HSE06 on r2SCAN+rVV10 geometries predicts that TiO2 in the rutile structure with Ti partially replaced by Sc and Sb (1 and 1, respectively, in 16 formula units) (lowest arrangement found, stress-free, space group Fmm2) (remark: not checked against measurements; its symmetry isn't settled) has a calculated bandgap of 3.44 eV.
HSE gives a Be–Si defect pair (BeAl–SiAl) in wurtzite AlN (charge +1, spin 1/2, about Cs symmetry, nucleus: Al with 4 N at 1.87 to 1.89 Å, 1.89 Å from the atom with the most spin) (remark: the isotropic part lacks core polarization) a principal ²⁷Al hyperfine coupling of smallest magnitude of -25.1 MHz, a principal ²⁷Al hyperfine coupling of second-largest magnitude of -28.2 MHz and a ²⁷Al principal hyperfine constant Aii (largest in magnitude) of -29.1 MHz.
harmonic transition-state theory on rev-vdW-DF2 predicts that the reaction Ir(MeCp)(cod)* → Ir(MeCp)* + cod* on Ir(211) precovered with 5.5 H per nm² (1.82 nm² cell, cod: 1,5-cyclooctadiene) (remark: this method missed its lab check on clean surfaces' barriers; an adsorbate's ring lies on the surface, and has nearly left its metal; the barrier may be far too high, as the path may not begin at the reactant's lowest pose; a lower path may have been missed; may be too fast, as any rise to the separated fragments isn't counted) has a log10(k1/s⁻¹), forward step, T = 200 °C of 4.7, a log10(k1/s⁻¹), forward step, T = 300 °C of 6.1 and a log10(k1/s⁻¹), forward step, T = 400 °C of 7.1.
r²SCAN gives an O vacancy with added 2 H near the interface of SiO2 on Si(001) (model 3) (1.8 Å into the amorphous SiO2 from interface 1) (remark: one site in one model; its depth differs with its charge; not checked against measurements) an EB (positive = exothermic binding) from 2 atomic H, same charge 0 on both sides of the reaction of 5.44 eV, a binding energy relative to 2 atomic H (positive if bound), EF = 0 at the Si VBM of 5.44 eV, a binding energy relative to 2 free H atoms (positive if bound), Fermi level at mid-gap of Si of 5.44 eV and an Eb(2 H), free-atom reference, positive if bound, EF at EC(Si) of 5.44 eV.
optB86b-vdW on r2SCAN geometries predicts that Pd on the Nb site (PdNb) in NbN [P-6m2, hexagonal] (rich limits set by the pure elements or spontaneous vacancies, ignoring other compounds) (remark: not checked against measurements) has a dissolution energy of Pd from bulk Pd (Nb-rich) of 3.88 eV and a dissolution energy of Pd from bulk Pd (N-rich) of 1.21 eV.
rev-vdW-DF2 predicts that an ordered monolayer of the thiol C6HF5S (R-SH → RS* + H*, R = pentafluorophenyl, H* on a surface anion) on clean monoclinic HfO2(001) (remark: not checked against measurements; the surface may rebuild to a lower form; a small difference, which magnifies errors; at one density or more, includes a rearrangement of the surface; at one density or more, the reference surface relaxed to a lower form) has a reaction energy per additional molecule as coverage goes from 1.90 to 2.53 nm⁻² (negative if favourable) of -1.6 eV.
r2SCAN+rVV10 predicts that the reaction Ge-Se + HBr → Ge-Br + H-Se of one molecule with one Ge-Se bond in amorphous GeSe2 (at one 2.39 Å bond picked for a low transition state, with the attacked Ge bonded to 4 Se, and the leaving Se to 2 Ge at an angle of 103° to the bond) (remark: a learned potential made the glass) has a calculated HOMO–LUMO gap at Γ of the initial molecule-free cell of 1.24 eV, a calculated supercell band gap at Γ with the unreacted molecule nearby of 1.31 eV and a calculated zone-center band gap of the reacted supercell of 1.38 eV.
r2SCAN+rVV10 predicts that WSe2 [P6_3/mmc, hexagonal] (2H polytype, in shear on (10-10) along [-12-10], other stresses relaxed) has a strain along the plane normal under 1.4% shear of 0.0 %, a strain along the plane normal under 3.5% shear of 0.1 %, a strain along the plane normal under 7% shear of 0.6 %, a strain along the plane normal under 10.5% shear of 1.3 %, a strain along the plane normal under 14% shear of 2.1 % and a strain along the plane normal under 17.5% shear of 3.2 %.